Calculated properties

DFT-HSE06 predicts that monoclinic TaMo6Cr intermetallic [Cm] has a mean density of states in a window of roughly ±0.4 eV centred on E_F of 0.406 states/eV per atom.
DFT-HSE06 predicts that rhombohedral Al5N4As [R-3m] (remark: without LO-TO splitting) has a top zone-centre optical mode of 841 1/cm.
rev-vdW-DF2 predicts that trigonal Pt3SSe5 [P31m] (+1.5% axial strain in the [11-20] direction) has an elastic strain energy of 1.612 meV per atom and a uniaxial stress (+ tensile, − compressive) of 1.667 GPa.
DFT-r2SCAN predicts that HfPdAu6 [C2] has a ρ_calc of 17.46 g/cm^3, an average nearest-neighbor distance ⟨d_NN⟩ of 2.860 angstrom, a unit-cell parameter a of 8.912 angstrom, a b lattice parameter of 12.70 angstrom, a lattice constant c of 8.388 angstrom and a ∠(a, c) of the conventional cell of 118.1 deg.
DFT-PBEsol predicts that cubic CrZn3Se4 (chromium zinc selenide) [P-43m] (alternating spin-up and spin-down (111) planes) has a calculated E_gap of 0.00 eV.
DFT-HSE06 gives orthorhombic MnFeCo20Pt2 intermetallic [Amm2] (remark: doubtful: it includes the strain energy of another functional's geometry) an enthalpy of formation of -0.02 eV/atom.
WC predicts that Nb2VN3 [R32] (+0.8% uniaxial strain along [1-100]) has a mean density of states in a window of roughly ±0.2 eV centred on E_F of 0.150 states/eV per atom.
DFT-r2SCAN predicts that hexagonal Fe3Ir intermetallic [P6_3/mmc] (remark: doubtful: a missing or small moment may come from starting with too little spin, or none) has an enthalpy of formation of 0.43 eV/atom.
BEEF-vdW predicts that orthorhombic Hf3ZrC3N [Amm2] has a mean density of states in a window of roughly ±0.2 eV centred on E_F of 0.177 states/eV per atom.
DFT-r2SCAN gives rhombohedral NaLaZr2O6 (sodium lanthanum zirconium oxide) [R3] (-0.75% axial strain in the [1-100] direction) a calculated E_gap of 4.45 eV.
HLE17 predicts that monoclinic Ge2Te5 [C2/m] has a harmonic average of the effective mass of holes over crystal directions of 0.080 m_0.
optB88-vdW gives Y4IrTe3 [Cmmm] (Imma order) (remark: doubtful: it includes the strain energy of another functional's geometry) an enthalpy of formation of -1.32 eV/atom.